Calculated properties

TiHfMg4O8 in P2221, +2.4% biaxial strain in the (001) plane / r2SCAN meta-GGA / cell length a: 6.186 Å / cell length b: 6.219 Å / unit cell dimension c: 8.272 Å / ρ_calc: 4.712 g/cm³ / mean nearest-neighbour distance: 1.987 Å / min. Hf–1NN distance: 2.037 Å